| Formula | Space group | System | Functional | Static dielectric constant ε_0 |
|---|---|---|---|---|
| InTaO4 | C2/m | -0.75% uniaxial strain along [010] | r2SCAN | 13.8 |
| NaAl2S3I | Cm | -1.5% biaxial strain in the (001) plane | r2SCAN | 6.5 |
| zinc-blende MgSe | F-43m | -1.5% biaxial strain in the (001) plane | PBEsol | 7.2 |
| CsNa2BiBr6 | R3 | -1.2% biaxial strain in the (0001) plane | PBEsol | 8.4 |